Simulation summary

Crystal & Case & Theory & Remark & C$_Q$(⁶⁷Zn) [MHz] & net unpaired spin inside the atomic Voronoi polyhedron [electrons] \\
\hline
B4 zinc(II) oxide & O-site N, charge +2, spin 1/2, about Cs symmetry, nucleus: Zn with 3 O at 1.95 to 1.96 Å and 1 N at 2.13 Å, 2.13 Å from the atom with the most spin, mean of 2 alike & r2SCAN on HSE06 geometries & this charge is never the stable one & 21.2 & 0.040 \\